Computed values

transition-state theory on PBEsol with r²SCAN+rVV10's prefactor run on a single Ir adatom on bare GaN(10-10) (remark: the same calculation in r2SCAN+rVV10 missed its lab check on barriers; assumes that the spin changes freely along the path) finished: site-to-site jump frequency per path along the second-easiest direction at 25 °C = 3.5e-18 s⁻¹, site-to-site jump frequency per path along the second-easiest direction at 100 °C = 3.7e-12 s⁻¹, site-to-site jump frequency per path along the second-easiest direction at 250 °C = 2.8e-05 s⁻¹, site-to-site jump frequency per path along the second-easiest direction at 400 °C = 0.18 s⁻¹